With HSE06 hybrid DFT, we obtain for an O-vacancy complex with 2 N in place of 2 neighboring O, near the interface between amorphous SiO2 and the amorphous InGaZnO4 beneath it (0.7 Å into the amorphous InGaZnO4 from interface 2) (remark: one site in one model; shallow levels aren't counted; its depth differs with its charge) a most stable defect charge state with the Fermi energy at the amorphous InGaZnO4 valence-band edge of 2 e and an equilibrium defect charge in the n-type limit, EF = EC of amorphous InGaZnO4 of 1 e.